DFT results

According to PET-OMAD-S (machine-learned potential), Fe2GeS2Se (space group Pc) (-1.6% uniaxial strain along [001]) has an E_strained − E_unstrained of 2.804 meV/atom and a uniaxial stress (tension positive) of -4.083 GPa.
As measured, SiO2 (hexagonal, P3121) at ambient pressure has a band gap of 8.9 eV (direct). At the HSE03 level, SiO2 (space group P3121) (at 9 GPa) shows a computed energy gap of 7.83 eV.